Calculated properties

crystal	space group	method	shear modulus (Hill average) [GPa]	Young's modulus (Hill average) [GPa]	highest zone-centre vibration of the computed cell [cm⁻¹]	energy of mixing from Rh5NiAl6 and Co5NiAl6 in the Immm structure [meV/atom]	Poisson's ratio (Hill average)	longitudinal speed of sound in a polycrystal [km/s]
Co3Rh2NiAl6	Immm	PET-OMat-S (machine-learned potential)	71.70	189.0	373.5	16.39	0.318	6.311